DFT results

Co2Cu2Al in I4/mmm by SevenNet-l3i5 (machine-learned potential) (remark: doubtful: it relaxed to a cell whose proportions differ from the given one's by over 8%) -> E_f -0.12 eV per atom
PdAs2 in C2/c by DFT (PBEsol) (remark: doubtful: it includes the strain energy of another functional's geometry) -> E_f -0.27 eV per atom
trigonal GeSb4Te7 by DFT (LDA) (remark: doubtful: it includes the strain energy of another functional's geometry) -> E_f -0.10 eV per atom; vs observed: formation enthalpy = -135.32 kJ/mol (layered tetradymite-like, 298 K, silver-saturated, extrapolated from 455-505 K, EMF of galvanic cells)
YAlN2 in P3m1 by DFT (PBEsol) -> E_f -1.31 eV per atom
LaRu3Si2 in P6/mmm by DFT (PBEsol) -> E_f -0.65 eV per atom
Zn2TiGeO6 in R3 by DFT (PBE) -> E_f -1.95 eV per atom
Ca3MgNi14 in R3m by DFT (PBE) -> E_f -0.15 eV per atom
AuPb4 in Ccce, started as Aea2 by AM05 (remark: doubtful: it includes the strain energy of another functional's geometry) -> E_f -0.02 eV per atom
Ni4ZnPb in P-6m2 by DFT (PBE) -> E_f 0.11 eV per atom
Ti3NbN4 in Pm-3m by DFT (PBEsol) -> E_f -1.77 eV per atom
PbCd5S3Se3 in Cm by DFT (LDA) (remark: doubtful: it includes the strain energy of another functional's geometry) -> E_f -0.52 eV per atom
Sc3InO6 in Pc by RPBE (remark: doubtful: it includes the strain energy of another functional's geometry) -> E_f -2.78 eV per atom